DFT results

Crystal  Space group  Theory  Calculated smallest direct gap [eV]
TiLiNO  Pmmn  HSE06  2.233